At the r2SCAN level, an O atom (bonded to 4 In; 3.21 Å from the defect) at an O vacancy holding one H (charge +1; as H on metal; the missing O was bonded to 1 In and 2 Zn; nearest metals Zn at 2.0 Å, In at 2.1 Å, Zn at 2.3 Å, Ga at 2.8 Å and Ga at 3.0 Å) in InGaZnO4 (amorphous) (remark: such values missed their lab check; a learned potential made the glass) shows a nuclear quadrupole coupling constant C_Q of ¹⁷O of 3.94 MHz and a quadrupolar asymmetry parameter ηQ of 0.40.